{"compound": "α-cristobalite SiO2(101) surface with 4.9 single silanols/nm²", "system": "etch step (*O)3Ge(OH) + HCl(g) → (*O)3GeCl + H2O(g) (HCl replacing OH; Ge in place of the reacting Si atom), 1.63 nm² supercell", "method": "HSE06-D3(BJ)//r²SCAN+rVV10", "computed thin-slab energy gap before the reaction step, taking surface states into account [eV]": 7.52, "E_HOMO − E_vac of the slab before reaction [eV]": -9.22, "E_LUMO (slab, before reaction, vs. vacuum) [eV]": -1.70, "computed band gap Eg of the thin slab after reaction (surface states included, any gas-phase product removed) [eV]": 7.34, "position of the slab's highest occupied electronic level after the step and loss of any gaseous product (vacuum level set to zero) [eV]": -8.98, "lowest unoccupied eigenvalue of the reacted slab, referenced to the vacuum level, with no gas-phase products present [eV]": -1.64}
{"compound": "otherwise H-covered Si(110)", "system": "reaction SiF4(g) → SiF3* + F* (dissociative adsorption) at two bonded surface atoms (bare Si and bare Si), 1.25 nm² cell", "method": "HSE06-D3(BJ)//r²SCAN+rVV10", "remark": "its k-points omit Γ, so the gap may be too wide", "computed E_LUMO − E_HOMO of the thin slab before the step (surface states counted) [eV]": 1.40, "E_HOMO − E_vac of the slab before the reaction step [eV]": -5.35, "pre-reaction slab LUMO (vs. vacuum) [eV]": -3.95, "computed thin-slab band gap including surface states at the transition state [eV]": 2.08, "computed thin-slab band gap including surface states with the products adsorbed [eV]": 2.50}
{"compound": "β-Si3N4(0001) with 6.0 NH2 and 6.0 NH per nm²", "system": "etch step (*N)2(*NH)HfF + H2O(g) → (*N)2HfF(OH)···*NH2 (H2O adding across the Hf-N back bond (to *NH); Hf in place of the reacting Si atom; the site also has a dative bond to *NH), 1.50 nm² cell", "method": "HSE06-D3(BJ)//r²SCAN+rVV10", "computed thin-slab energy gap before the reaction step, taking surface states into account [eV]": 4.33, "E_HOMO − E_vac of the slab before reaction [eV]": -5.16, "E_LUMO (slab, before reaction, vs. vacuum) [eV]": -0.83, "computed band gap of the thin slab at the transition state, including surface states [eV]": 4.41, "computed band gap of the thin slab with adsorbed products, including surface states [eV]": 4.43}